r2SCAN+rVV10 run on rock-salt TbAs(100)/cubic NaBr(100) finished: minimum interfacial distance = 2.93 Å, interface dipole = 1.08 eV